Computed values

formula & symmetry & case & theory & remark & result \\
\hline
orthorhombic SnSr$_3$As$_4$ & Pnma & $\mathrm{C_{As}}$, on the 8d position, fractional coordinates 0.13, 0.53, 0.96 & r²SCAN+rVV10 with HSE06 band edges & - & transition level above valence band (+1/0) 0.27 eV; transition level below conduction band (+1/0) 0.88 eV; transition level above valence band (0/-1) 0.30 eV; transition level below conduction band (0/-1) 0.85 eV \\
beta-Ga$_2$O$_3$ & C2/m & nearest-neighbor $\mathrm{S_{O}}$–$\mathrm{C_{O}}$ pair & DFT-HSE06 & shallow levels aren't counted & lowest stable charge 0 e \\
orthorhombic Al$_5$Ru$_6$W & Cmmm & (001) facet, terminated by 3 Ru over WAl$_2$ & DFT-r2SCAN & - & work function 4.1 eV \\
monoclinic Sn$_2$P$_2$S$_6$ & P2$_1$/c & (001) facet, terminated by S over Sn, from the bulk band edges & DFT-r2SCAN & - & electron affinity 3.9 eV \\
rhombohedral Y$_2$Te$_3$ & R$\bar{3}$m & $\mathrm{Zr_{Y}}$ & r²SCAN+rVV10 with HSE06 band edges & further charges may be stable & zero phonon line (hole capture at charge 0) 1.19 eV; relaxation energy (hole capture at charge 0) 0.18 eV; mean phonon energy (hole capture at charge 0) 19 meV; lower bound on the Huang Rhys factor (hole capture at charge 0) 9.0; classical barrier to nonradiative capture (hole capture at charge 0) 1.48 eV; emission peak if radiative (hole capture at charge 0) 1.02 eV \\
rhombohedral ScY$_3$O$_6$ & R$\bar{3}$ & $\mathrm{Zr_{Y}}$, optimal growth conditions for forming the defect & r²SCAN with HSE06 band edges & further charges may be stable & formation energy with Fermi level at valence band top (charge +1) -4.28 eV \\
Sr2InTaO6 & P21/c & (010) surface, ending in O over O and SrO, from the bulk band edges & DFT-HSE06 & - & electron affinity 1.7 eV \\
cubic ordered In$_{0.75}$Ga$_{0.25}$P & P$\bar{4}$3m & (210) facet, terminated by P over InGa, from the bulk band edges & DFT-HSE06 & - & ionization potential 5.3 eV \\
zinkosite (ZnSO$_4$) & - & (011) facet, terminated by a half-occupied layer of ZnO$_2$ over O & DFT-r2SCAN & - & theoretical gap at face 4.50 eV \\
θ-Al$_2$O$_3$ & - & $\mathrm{Si_{Al}}$ & DFT-HSE06 & - & net spin moment (charge +1) 0 μB; net spin moment (charge -1) 0 μB \\
trigonal Mo$_2$ScTlO$_8$ & P$\bar{3}$m1 & (10$\bar{1}$0) facet, terminated by O (out of MoO$_2$) over MoO (out of MoO$_2$) and 2 O, from the bulk band edges & DFT-r2SCAN & - & electron affinity 5.3 eV \\
orthorhombic MgSrF$_4$ & Cmcm & (001) facet, terminated by a half-occupied layer of F over SrMgF, from the bulk band edges & DFT-HSE06 & - & ionization potential 9.6 eV \\
double perovskite OsInCa$_2$O$_6$ & - & (001) facet, terminated by 2 O over InOs, from the bulk band edges & DFT-r2SCAN & - & ionization potential 5.0 eV \\
L12 Pd$_3$V & - & (111) facet, terminated by Pd3V over Pd3V & DFT-r2SCAN & - & work function 4.7 eV \\
cubic BAs & - & nearest-neighbor $\mathrm{v_{B}}$–$\mathrm{v_{As}}$ pair & DFT-HSE06 & v_As–v_B can rearrange into a lower defect; v_As(-1) can rearrange into a lower defect & binding energy (positive if they attract) (Fermi level at the conduction band's bottom) 1.59 eV \\
monoclinic La$_6$SbP$_2$Se$_3$ & C2/m & (11$\bar{2}$) facet, terminated by La$_6$SbP$_2$Se$_3$ over La$_6$SbP$_2$Se$_3$ & r²SCAN+rVV10 & - & surface energy 0.7 J/m² \\
tetragonal HfSiO$_4$ & I4$_1$/amd & nearest-neighbor $\mathrm{v_{Hf}}$–$\mathrm{P_{Si}}$ pair & DFT-r2SCAN & P_Si–v_Hf(-5) may not be converged; P_Si–v_Hf can rearrange into a lower defect & transition level above valence band (-3/-5) 5.65 eV \\
Na2PdO2 & Immm & Cl on O's site & r²SCAN with HSE06 band edges & further charges may be stable & emission width at 300 K (hole capture at charge 0) 0.44 eV \\
monoclinic Bi$_4$CaO$_9$ & P2/c & $\mathrm{v_{O}}$, 2f site at (0.5, 0.43, 0.25), in equilibrium with the decomposition phases & r²SCAN with HSE06 band edges & further charges may be stable; From another starting structure this defect rearranged the whole cell, so a lower form exists, its energies are upper limits, and its levels may be wrong & formation energy with Fermi level in mid gap 0.62 eV \\
triclinic CrHgPb$_2$O$_6$ & P$\bar{1}$ & (011) facet, terminated by Pb (out of PbO) over O (out of PbO) and Hg, from the bulk band edges & DFT-HSE06 & - & ionization potential 5.7 eV \\
rhombohedral LaSrSbTe & R3m & $\mathrm{Te_{Sb}}$ & DFT-HSE06 & - & transition level above valence band (+1/0) 0.90 eV; transition level below conduction band (+1/0) 0.01 eV \\
cubic InCuNiHf & F$\bar{4}$3m & (110) facet, terminated by InCuNiHf over InCuNiHf & DFT-r2SCAN & - & work function 4.3 eV \\
tetragonal MgBa$_2$Si$_2$O$_7$ & - & (100) facet, terminated by O over Ba & DFT-r2SCAN & - & surface energy 1.2 J/m² \\
Hf$_{0.75}$Mo$_{0.25}$O$_2$ & P2$_1$/c & random mixed crystal & DFT-r2SCAN & - & mean nearest neighbour distances (Hf–O) 2.14 Å; mean nearest neighbour distances (Mo–O) 2.11 Å \\